formula; space group; method; remark; result
trigonal B1 Pt2 Ta1; P-3m1, no. 164; r2SCAN; -; magnetic moment 0.00 μB/atom
tetragonal C1 Cr1 V1; P4/nmm, no. 129; r2SCAN; -; bulk modulus 194 GPa
cubic Ga1 Mn5 Se8; F-43m, no. 216; r2SCAN with spin-orbit coupling in second variation; -; orbital moment of the most magnetic atom in r2SCAN 0.010 μB
MnRu3Ge6; Pcc2; r2SCAN; -; "density 8.62 g/cm³; energy above competing phases 78 meV/atom; cohesive energy 4.74 eV/atom; states at Fermi level 0.06 per eV per atom"
BaIn2RuO6; C2/m; r2SCAN; the magnetic order is undecided; magnetic moment 0.20 μB/atom
Sc3S4; C2/m; derived from the RPA on formation and cohesion (on r2SCAN's orbitals); -; heat of formation per weight by the RPA 5.462 kJ/g
monoclinic Al2 Ca1 Mn1 O6; C2/m, no. 12; r2SCAN+U+rVV10; -; volume 11.3 Å³/atom
triclinic Ag2 O4 Zn3; P1, no. 1; r2SCAN; -; calculated band gap 0.68 eV